Crystal  Symmetry  Theory  E_mix (ref. Sn5Ge11 and Si5Ge11, both Pm) [meV/atom]
SnSi4Ge11  Pm  DFT (LDA)  11.20